DFT results

| Formula | Symmetry | Method | Result |
|---|---|---|---|
| F7GePu | No. 4 | r²SCAN | dNN(Ge–F) 1.79 Å; dNN(Pu–F) 2.27 Å |
| Br4Fr2Tl | No. 139 | r²SCAN+rVV10 | dNN(Tl–Br) 2.83 Å; dNN(Fr–Br) 3.62 Å |